Ta4Zr2C3 (P31m) was studied in hybrid DFT (HSE06), where its computed band gap equals 0.0 eV.

Pr$_2$Sn$_2$O$_5$S$_2$ (I4/mmm) (using the Pr$_2$Ti$_2$O$_5$S$_2$ cell parameters) was studied in hybrid DFT (HSE06), where its highest spin moment of any atom equals 1.919 Bohr magnetons.

Within DFT (r2SCAN), NbW$_3$ intermetallic (Immm) (pressure: 8 GPa) is found to have an a of 3.165 Å, a unit-cell edge length b of 4.481 Å, a cell parameter along the c axis of 8.970 Å, a crystallographic density D$_x$ of 16.82 g/cm3, an average nearest-neighbour interatomic distance of 2.731 Å and a shortest bond length from W to its first coordination sphere of 2.727 Å.

YHfZn$_2$ intermetallic (P4/mmm) was studied in r²SCAN+SOC, where its ΔH$_f$ equals -0.3 eV per atom.